Simulation summary

Task: estimate the RPBE result for Al substituting for Si at the Σ11 (113)[1-10] symmetric tilt grain boundary in fluorite NiSi2 (one solute atom per 0.72 nm²) (remark: not checked against measurements).
Answer: segregation energy from a substitutional site in bulk NiSi2 (negative if bound) (most stable site) 0.04 eV

Q: What does DFT-r2SCAN give for Si substituting for Ni at the coincidence interface of Si-terminated NiSi2(111) with Ti-terminated TiN(111) (substituting for Ni 1.7 Å from the interface plane, one antisite atom per 0.88 nm², matched at 7:12 surface cells, rotated by 10.9°, TiN strained by -2.8% and -2.8%) (remark: not checked against measurements; an idealized interface, with no sites tried inside the TiN)?
A: The segregation energy from a substitutional site in bulk NiSi2 (negative if bound) is -0.27 eV.